When SnGeSe4 in P21/c (-0.8% uniaxial strain along [010]) is calculated with LDA, the energy difference ΔE with respect to the unstrained lattice is 0.220 meV per atom and the longitudinal stress in uniaxial tension (+) or compression (−) is -0.213 GPa.

We ran r2SCAN+rVV10 on CdSnO2 in P4mm (at 2 GPa) and found that its V/N is 15.8 Å³ per atom.

When SmY2O4Cl in P4/mmm, No. 123 is calculated with PBE, the formation energy from the elements is -3.13 eV/atom.

When Ga6Al2PAs7 in P3m1 is calculated with GFN1-xTB (tight binding) (remark: without LO-TO splitting), the highest Γ-point phonon frequency is 398 1/cm.